First-principles data

## WO3 (P6mm)
DFT (r2SCAN) results
ΔE_f: -2.29 eV atom⁻¹
lab value: WO3 (monoclinic, P21/c): formation enthalpy = -842.7 kJ/mol (298 K)

## Cd1 F5 Fe1 (Immm)
DFT (r2SCAN) results
ΔE_f: -2.52 eV atom⁻¹